DFT results

(010)-oriented NbTiZrN3 surface (Imm2), 8.9 Å film | DFT-PBEsol | work function: 2.74 eV
W2C (Pbcn), (001) surface, 7.8 Å film | r²SCAN+SOC | work function: 3.98 eV; vs lab value: W2C (phase not stated): work function = 3.8 eV
(001)-oriented B1 yttrium antimonide surface, 15.3 Å film | DFT-PBEsol | work function: 4.14 eV
W3Ge2Si4, (100)-cut slab, about 12 Å thick ({112} on the underlying tetragonal axes), with V for the outermost Si | DFT (LDA) | work function: 4.06 eV
(11-20)-oriented CuCo surface (P-6m2), 5.0 Å film | DFT-PBE | work function: 4.45 eV
(001)-oriented Mo2WSi6 surface (C222), 6.6 Å film | optB86b-vdW | work function: 4.40 eV
(0001)-oriented Mg3Ag surface (P63/mmc), 7.3 Å film | DFT-PBEsol | work function: 4.01 eV
sodium thallide, (001)-cut slab, about 8 Å thick | revPBE+D3(BJ) | work function: 2.92 eV